First-principles data

compound	space group	system	theory	result
rocksalt InTe	-	Te 3d core level, reference: NiTe2, in space group 164	r2SCAN	binding energy relative to the Fermi level 572.68 eV; core-level ΔEb 0.06 eV; initial-state CLS -0.24 eV; screening contribution to the core-level shift 0.30 eV
OsPS	P2₁/c, monoclinic	-	r2SCAN	theoretical smallest direct band-gap energy Eg,dir 1.43 eV; theoretical band gap with SOC 0.97 eV
AgSiBO4	I-4	-	r2SCAN	maximum polar-mode LO frequency ωLO 1137 cm^-1
Hf2RhAu3	P4mm	-	PBEsol + spin-orbit coupling	rms Fermi velocity 0.39 ×10⁶ m/s; Allen–Dynes logarithmically averaged phonon energy 7.3 meV; coupling-weighted RMS phonon energy 10 meV; λ⟨(ħω)²⟩ 55 meV²; energy below which phonons contribute 50% of the EPC constant λ 8.0 meV; maximum phonon energy 23 meV